Simulation summary

amorphous InGaZnO4 generated with a cooling rate of 3 K/ps, In atom (bonded to 5 O; to 6 O without the defect; 2.52 Å from the defect) at interstitial H (charge -1; as a hydroxyl; nearest metals Ga at 2.4 Å, In at 2.5 Å, In at 2.8 Å, In at 3.2 Å and Zn at 3.3 Å)
functional: r2SCAN
remark: such values missed their lab check, which had only other elements; a learned potential made the glass; it may ionize in a larger cell; metals trap two of the electrons, and in HSE06 such forms are almost never as stable as charge +1; includes a lasting rearrangement of the glass
¹¹⁵In nuclear quadrupole coupling constant (C_Q): -206 MHz
quadrupolar asymmetry parameter η_Q: 0.77